DFT results

We ran PBE+U on CaF8Mn2 (I422, #97) and found that its total magnetic moment per atom is 0.00 Bohr magnetons per atom.